Simulation summary

Ni₂NbSi₂ [I4/mmm], using the ZrNi₂Si₂ cell parameters
functional: HSEsol
calculated electronic band gap: 0.00 eV

La₂SeF₂Cl₂ [R3̄m], ε_[11̄00] = +1.2%, uniaxial
functional: HSE06+D3(BJ)
calculated electronic band gap: 3.66 eV

Cd3Zn4S6Se [R3m]
functional: optB88-vdW
calculated electronic band gap: 1.08 eV

Cd₅PbTe₃S₃ [P1]
functional: HSE06 hybrid DFT
calculated electronic band gap: 1.95 eV